DFT results

Ga2Al2Te3S3 [Cm, #8]
functional: MACE-MPA-0+D3(BJ) (machine-learned potential)
shear modulus (Hill average): 17.37 GPa
Young's modulus (Hill average): 44.37 GPa
highest zone-centre vibration of the computed cell: 349.1 cm⁻¹
energy of mixing from GaAlS3 and GaAlTe3 in the Cmc21 structure: 44.92 meV/atom
Poisson's ratio (Hill average): 0.277

copper aluminum germanide Cu6AlGe [P-6m2, #187]
functional: PBEsol
bulk modulus: 150 GPa

calcium copper platinum silicide CaCuPtSi2 [I-4m2, #119], +2.4% biaxial strain in the (001) plane
functional: PET-OMAD-S (machine-learned potential)
lowest optical phonon at the zone centre (negative if imaginary): 71.89 cm⁻¹

CaCu2SiAs [I4mm]
functional: PET-OMat-S (machine-learned potential)
lowest optical phonon at the zone centre (negative if imaginary): 72.62 cm⁻¹

BeZn4S4Te [R3m, #160], -3.6% uniaxial strain along [11-20]
functional: HISS
calculated band gap: 1.24 eV

ZrTaSeTe3 [P3m1, #156], +0.5% biaxial strain in the (0001) plane
functional: rVV10
density of states within about 0.2 eV of the Fermi level: 0.545 states/eV per atom
energy relative to the unstrained cell: 0.433 meV/atom
mean in-plane stress, positive in tension: 0.492 GPa

Ni-Au-In compound NiAu3In8 [Pm-3m, #221]
functional: r2SCAN
volume: 22.5 Å³ per atom

ZnInGaZrN4 [Pm]
functional: PBEsol
mean electron effective mass: 0.18 electron masses

Sr2BiSb2 [Immm]
functional: MACE-MPA-0 (machine-learned potential)
formation energy: -0.78 eV per atom

silver indium telluride AgInTe2 [I-42d, #122]
functional: PET-OMAD-S (machine-learned potential)
bulk modulus: 40 GPa
lab value: bulk modulus = 29.6 GPa (chalcopyrite)

titanium indium nitride Ti2InN [R-3m, #166]
functional: r2SCAN
volume: 14.3 Å³ per atom

Pd-Cu-Ni-Zn compound Pd6CuNiZn4 [I4/mmm, #139]
functional: PBEsol+SOC
remark: doubtful: it includes the strain energy of another functional's geometry
energy of mixing from Pd3CuZn2 and Pd3NiZn2 in the P4/mmm structure: -1.546 meV/atom

Fe-Pd compound Fe2Pd [Cmmm, #65]
functional: HISS
calculated band gap: 0.00 eV

Nb2As [I4/mmm]
functional: PET-OMat-S (machine-learned potential)
remark: without LO-TO splitting
highest zone-center phonon frequency: 282 cm⁻¹

Cu4Sn2S2Te3Se [P1]
functional: MACE-MPA-0 (machine-learned potential)
shear modulus (Hill average): 14.34 GPa
Young's modulus (Hill average): 38.82 GPa
highest zone-centre vibration of the computed cell: 264.6 cm⁻¹
energy of mixing from Cu2SnSSe2 and Cu2SnSTe2 in the Cmc21 structure: 3.476 meV/atom
Poisson's ratio (Hill average): 0.353
longitudinal speed of sound in a polycrystal: 3.378 km/s

Ti4N2PAs [P-6m2, #187]
functional: r2SCAN
calculated band gap: 0.00 eV

BeZnSe2 [I-42d]
functional: PBEsol+D3
energy relative to the Pmn21 structure: -10.28 meV/atom

barium calcium ruthenium oxide Ba2CaRuO6 [I4/m, #87]
functional: SevenNet-l3i5 (machine-learned potential)
remark: not the ground state
elastic constant C44: 23.27 GPa
Poisson's ratio (Hill average): 0.345
longitudinal speed of sound in a polycrystal: 5.341 km/s
transverse speed of sound in a polycrystal: 2.599 km/s
elastic Debye temperature: 351.8 K

ZrPt3S3Se5 [Pm, #6]
functional: r2SCAN+D3(BJ)
mean electron effective mass: 0.44 electron masses

BaPd2Sn [R-3m]
functional: MACE-MPA-0 (machine-learned potential)
bulk modulus: 44 GPa

GeSi2 [I41/amd], at 1 GPa
functional: HSE06
calculated smallest direct gap: 1.067 eV

strontium gold phosphide Sr2AuP [Fm-3m, #225]
functional: WC
mean electron effective mass: 0.13 electron masses

scandium tin telluride Sc3SnTe2 [Immm, #71]
functional: SCAN
density of states within about 0.2 eV of the Fermi level: 0.409 states/eV per atom

PbSn2ZnSe3S [Cm, #8]
functional: r2SCAN
mean electron effective mass: 0.40 electron masses